{"compound": "AlGa6InSe2Te6", "space_group": "Cm, No. 8", "method": "rev-vdW-DF2", "enthalpy of mixing ΔH_mix from the P3m1 end members InGa3Te3Se and AlGa3Te3Se [meV per atom]": -4.780}